ZnCdSSe [P3m1], Cl_Se defect, 1-in-9 replacement by PBEsol+D3(BJ) (remark: doubtful: it includes the strain energy of another functional's geometry) => substitution energy 0.3 eV
Al2In3P4As [Cm], Pb_In defect (site 2 of 3), 1-in-9 replacement by GGA-PBE (remark: doubtful: it includes the strain energy of another functional's geometry) => substitution energy 1.5 eV
AlB2-type YB2, N_B defect, doped at 1 in 16, biaxially strained by -1% in the (0001) plane by MACE-MPA-0 (machine-learned potential) => substitution energy 0.7 eV
Sc2Ge2Te5 [P-3m1], Al_Ge defect, 1-in-8 replacement by r²SCAN (remark: doubtful: it includes the strain energy of another functional's geometry) => substitution energy -0.3 eV
CdBeSeTe [P3m1], Sb substituting for Te, 1 in 9 by SevenNet-0 (machine-learned potential) => substitution energy 1.0 eV
ZrSiC2 [P3m1], Ta_Zr defect (site 1 of 2), 1-in-8 replacement by r²SCAN (remark: doubtful: it includes the strain energy of another functional's geometry) => substitution energy 0.3 eV
LiBr (lithium bromide) [I4/mmm], S_Br defect, doped at 1 in 16, biaxially strained by +2% in the (001) plane by revPBE (remark: doubtful: it includes the strain energy of another functional's geometry) => substitution energy 2.6 eV
NiTiTa2O8 [Imm2], W substituting for Ta (site 2 of 2), 1 in 6 by GGA-PBE => substitution energy 2.7 eV